First-principles data

| formula | case | functional | remark | ΔBE(Si 2p3/2) vs. Si bonded to 2 H and 2 Cl in SiH2Cl2(g) [eV] |
|---|---|---|---|---|
| bare (100)-oriented germanium surface with asymmetric dimers in a primitive (2×2) pattern | Si atom (in ClH2Si; bonded to 2 H and Cl, and to Ge of the surface) of reacted SiH2Cl2 (split into ClH2Si (on Ge) and Cl (on Ge)), θ = 0.78 nm⁻² | HSE06 ΔSCF on r2SCAN+rVV10 geometries | not checked against measurements; other products may be lower | -3.13 |